DFT results

[r2SCAN+rVV10] GeH₄/chlorinated rutile-TiO₂(110) (Cl_t 2.6 nm⁻², Cl_br 2.6 nm⁻²), coverage 0.87 per nm², intact (remark: at best metastable, as a reacted form is lower in r2SCAN+rVV10): shortest interfacial H-Ti bond, adsorbate H to substrate Ti = 2.20 Å, largest Δd(Ge-H) on adsorption = 0.027 Å